InNaSb3As (space group Pnma, no. 62)
functional: DFT (r2SCAN)
atomic volume: 30.9 Å³/atom

LaBiO2Te (space group Cmcm)
functional: DFT (r2SCAN)
calculated Eg: 1.33 eV

Cs2Ni2W3O12 (space group P213), temperature: 300
functional: Boltzmann equation in PET-OMat, on a structure that the potential relaxed and DFT didn't
phonon ⟨Γ/ω⟩ at 300 K (MLIP, BTE): 6.21 %
relative weight of the Wigner coherence term in κ_lat at 300 K (BTE with an ML interatomic potential): 63.01 %
MLIP-BTE ratio of four-phonon to total scattering for heat-conducting modes at T = 300 K: 17.9 %
κ-weighted median phonon MFP (MLIP, BTE, 300 K): 14.5 nm

CuSbTe2 (space group C2/m, no. 12)
functional: hybrid DFT (HSE06)
calculated Eg: 0.50 eV

AlAsS (space group P2_13, no. 198)
functional: r2SCAN+rVV10
E_f: -0.63 eV per atom

YC (space group C2/m, no. 12), (40-3) face
functional: r2SCAN+rVV10
E_vac − EF: 3.22 eV

NiMgGe (space group P4/nmm, no. 129)
functional: DFT (PBEsol)
crystal density: 5.57 g/cm3
energy above the convex hull of competing phases: 30 meV atom⁻¹
density of states at the Fermi level: 0.56 per eV per atom

Bi3La4Sr2O4Te (space group P4/mmm, no. 123)
functional: DFT (r2SCAN)
reflectance difference between polarizations at 633 nm: 9 points
red-green coordinate a* minus yellow-blue coordinate b*: 28